[r²SCAN and r²SCAN+rVV10] chalcopyrite In₀.₅Al₀.₅As (#122): n (E ⊥ c) = 3.141, refractive index for light polarized along the c axis = 3.103
[r2SCAN] half-Heusler GdPtSb, at 300 K: lattice thermal conductivity κL = 4.0 W/m-K, lattice thermal conductivity κ_pure of isotopically pure material = 4.1 W/m-K, phonon thermal conductivity κph in grains of size 100 nm = 2.7 W/m-K, thermal diffusivity of the lattice = 2.4 mm²/s, isochoric heat capacity per unit volume = 1.66 MJ/(m³ K), mode-heat-capacity-weighted average anharmonic linewidth as a percentage of frequency = 1.5